First-principles data

With DFT (r2SCAN), we obtain for Zr2TaTe6 [C2/m] a V/N of 31.0 Å3/atom.